We ran DFT (PBEsol) on Se substituting for C in Ti3AlC [R-3m] (1 in 7) and found that its density of states within about 0.4 eV of the Fermi energy is 0.813 states/eV per atom.
When the point defect Tl$_{\mathrm{In}}$ (2-fold site) in monoclinic In$_{2}$SnBi$_{2}$ [C2/m, No. 12] (1 in every 12 substituted) is calculated with MACE-MPA-0 (machine-learned potential) (remark: doubtful), the substitutional energy is -0.05 eV.
When the point defect O$_{\mathrm{i}}^{0}$ in orthorhombic NbSn$_{5}$ [Pmma, No. 51] (Sn-rich environment, 24 atoms per supercell) is calculated with MACE-MPA-0 (machine-learned potential) (remark: doubtful: it relaxed to a cell whose proportions differ from the given one's by over 8%), the E$_{form}$ is -2.21 eV.
We ran DD-RSH-CAM on a neutral Ar interstitial in Hg2Zn2OF6 [Fd-3m] (44-atom cell) and found that its theoretical width of the largest electronic gap close to E$_{F}$ is 4.321 eV and its theoretical highest occupied to lowest unoccupied eigenvalue gap is 4.321 eV.
When the point defect Ge$_{\mathrm{O}}$ (site 3 of 4) in hexagonal YInO$_{3}$ (yttrium indium oxide) [P6$_{3}$cm, No. 185] (1 in every 18 substituted) is calculated with r2SCAN meta-GGA, the lattice parameter a is 6.457 angstrom, the cell length c is 12.43 angstrom, the mean distance between the dopant and its 4 nearest neighbours is 2.547 angstrom and the ΔV$_{atom}$/V$_{atom}$ is 5.562 %.
When monoclinic CsLiCd$_{3}$O$_{4}$ [Cm, No. 8] is calculated with DFT-LDA, the average volume per atom is 15.2 A^3/atom.
We ran HISS on orthorhombic Pb$_{6}$Te$_{3}$SeS$_{2}$ [Pmmm, No. 47] and found that its theoretical band gap is 0.67 eV.
We ran optB88-vdW on the (110) facet of tetragonal W$_{3}$GeSi$_{5}$ [I4mm, No. 107] (4.6 Å thick film) and found that its WF is 4.64 eV.
We ran rev-vdW-DF2 on a freestanding sheet of trigonal CoRe$_{2}$O$_{8}$ [P$\bar{3}$m1, No. 164] (layer number N = 1) and found that its formation enthalpy is -1.44 eV per atom.
We ran DFT-LDA on monoclinic Li$_{2}$CrCl$_{4}$ [C2/c, No. 15] (remark: not the ground state) and found that its largest atomic spin magnetic moment is 3.680 μ_B.
When the (110) surface of LuZn2 [Imma] (9.1 Å film) is calculated with HISS, the WF is 3.48 eV.
We ran r2SCAN meta-GGA on the (100) facet of orthorhombic Ti$_{3}$PdAl$_{2}$ [Cmmm, No. 65] (5.7 Å thick film) and found that its average nearest-neighbor distance ⟨d$_{NN}$⟩ is 2.681 angstrom, its slab thickness d between the centres of the outermost atoms is 3.914 angstrom and its shortest interatomic distance is 2.590 angstrom.
We ran r2SCAN meta-GGA on Re substituting for Nb in Nb3In [Pm-3n] (1 in 24) and found that its substitutional energy is 0.15 eV.
When trigonal Mo$_{2}$CrRuN$_{4}$ [P$\bar{3}$m1, No. 164] is calculated with MACE-MPA-0 (machine-learned potential) (remark: doubtful: the cell is unstable against strain in DFT), the K$_{0}$ is 334 GPa.
We ran SG4 on rhombohedral Sr$_{6}$AgPt [R$\bar{3}$, No. 148] (remark: doubtful: it includes the strain energy of another functional's geometry) and found that its energy of mixing ΔE$_{mix}$ (reference states: Sr$_{3}$Pt and Sr$_{3}$Ag, both in space group R$\bar{3}$c) is -11.59 meV/atom.
When Sr substituting for Ba in Ba2Au4AlGe3 [P-4m2] (25% Sr) is calculated with HSE06 hybrid DFT, the density of states within about 0.4 eV of the Fermi energy is 0.366 states/eV per atom.
When the (100) facet of tetragonal VMoN [P4/nmm, No. 129] (4.3 Å thick film) is calculated with r2SCAN meta-GGA, the average nearest-neighbor distance ⟨d$_{NN}$⟩ is 1.940 angstrom, the slab thickness d between the centres of the outermost atoms is 2.835 angstrom and the shortest interatomic distance is 1.867 angstrom.
We ran r2SCAN+SOC on the point defect Si$_{\mathrm{i}}^{0}$ in monoclinic La$_{2}$AgSi [P2$_{1}$/m, No. 11] (32-atom cell, μ$_{i}$ = μ$_{i}$(pure element)) (remark: doubtful: it includes the strain energy of another functional's geometry) and found that its E$_{form}$ is -0.18 eV.
When the (010) surface of Pd2Sn [Pnma] (8.7 Å film) is calculated with DFT (PBEsol), the theoretical band gap is 0.00 eV. In experiments on bulk Pd2Sn (C37, Pnma), the band gap is 0 eV (a metal, no gap).
When the point defect Ni$_{\mathrm{Cu}}$ in tetragonal Pd$_{4}$Cu [I4/mmm, No. 139] (1 in every 5 substituted) is calculated with DFT (PBEsol), the substitutional energy is 0.26 eV.
We ran r2SCAN+SOC on the (110) surface of Zn3S2Se [Cmc21] (7.6 Å film) and found that its surface energy per unit area is 0.45 J/m2.
We ran optPBE-vdW on the (110) facet of orthorhombic Ni$_{2}$CuAl [Pmmm, No. 47] (10.3 Å thick film) and found that its WF is 4.97 eV.
When the (100) facet of tetragonal Cs$_{4}$RhO$_{4}$ [I4/m, No. 87] (12.9 Å thick film) is calculated with HSE06 hybrid DFT (remark: not the ground state), the theoretical band gap is 1.85 eV.
We ran HSE06 hybrid DFT on Zn substituting for Cu (4-fold site) in SrCu7O12 [Im-3] (1 in 14) (remark: doubtful: it includes the strain energy of another functional's geometry) and found that its substitutional energy is -0.75 eV.